Calculated properties

compound & space group & method & remark & highest Γ-point phonon frequency [1/cm] \\
\hline
ordered GeS₀.₅Se₀.₅ & R3̄m & PET-MAD-S 1.6 (machine-learned potential) & without LO-TO splitting & 185 \\